When the (110) surface plane of CaSrPBr in P4/mmm (12.3 Å film) is calculated with PBEsol, the mean NN distance is 2.925 angstrom, the film thickness (nucleus to nucleus) is 9.368 angstrom and the minimum nearest-neighbour distance is 2.924 angstrom.
We ran PBEsol on the (100) surface plane of CuLaSb$_{2}$ in P4/nmm (8.7 Å film) and found that its mean NN distance is 2.764 angstrom, its film thickness (nucleus to nucleus) is 6.893 angstrom and its minimum nearest-neighbour distance is 2.534 angstrom.
When the (010) surface plane of GaInN$_{2}$ in Cm (8.4 Å film) is calculated with PBEsol, the mean NN distance is 1.960 angstrom, the film thickness (nucleus to nucleus) is 7.038 angstrom and the minimum nearest-neighbour distance is 1.849 angstrom.
We ran PBE on the (11-20) surface of CaGaAl2As in P3m1 (4.2 Å film) and found that its mean NN distance is 2.638 angstrom, its film thickness (nucleus to nucleus) is 3.028 angstrom and its minimum nearest-neighbour distance is 2.511 angstrom.
We ran PBEsol on the (0001) surface plane of dhcp aluminum (4.7 Å film) and found that its mean NN distance is 2.824 angstrom, its film thickness (nucleus to nucleus) is 2.380 angstrom and its minimum nearest-neighbour distance is 2.824 angstrom.
We ran PBEsol on a (11-20)-cut slab of zirconium (Zr) (about 8 Å thick, with Sc for the outermost Zr) and found that its mean NN distance is 3.014 angstrom, its height difference Δz between the highest and lowest atoms is 6.313 angstrom and its distance from a substituted site to the nearest host atom in the film is 3.013 angstrom.
When the (100) surface plane of AuCsO in Cmcm (5.8 Å film) is calculated with r²SCAN, the mean NN distance is 2.284 angstrom, the film thickness (nucleus to nucleus) is 3.233 angstrom and the minimum nearest-neighbour distance is 2.027 angstrom.
When the (11-20) surface plane of MoWN$_{2}$ in P-6m2 (5.7 Å film) is calculated with PBEsol, the mean NN distance is 2.077 angstrom, the film thickness (nucleus to nucleus) is 4.110 angstrom and the minimum nearest-neighbour distance is 2.039 angstrom.
We ran PBEsol on the (11-20) surface of CaZn2Sb2 in P-3m1 (8.8 Å film) and found that its mean NN distance is 2.742 angstrom, its film thickness (nucleus to nucleus) is 7.156 angstrom and its minimum nearest-neighbour distance is 2.625 angstrom.
We ran PBEsol on the (100) surface of BaZnOS in Cmcm (7.8 Å film) and found that its mean NN distance is 2.211 angstrom, its film thickness (nucleus to nucleus) is 5.927 angstrom and its minimum nearest-neighbour distance is 1.847 angstrom.
We ran PBE on the (001) surface plane of iron trigallide (FeGa$_{3}$) in P4$_{2}$/mnm (9.9 Å film) (remark: doubtful) and found that its mean NN distance is 2.412 angstrom, its film thickness (nucleus to nucleus) is 9.660 angstrom and its minimum nearest-neighbour distance is 2.332 angstrom.
We ran PBE on the (110) surface plane of B2 AlPt in Pm-3m (19.7 Å film) and found that its mean NN distance is 2.637 angstrom, its film thickness (nucleus to nucleus) is 17.57 angstrom and its minimum nearest-neighbour distance is 2.548 angstrom.